DFT results

- (211)-oriented cubic MnPt6Cu surface (Fm-3m, no. 225): r²SCAN surface formation energy 1.96 J/m^2
- Sc4SbTe4 (C2/m), (101) surface: r2SCAN+rVV10 surface formation energy 0.57 J/m^2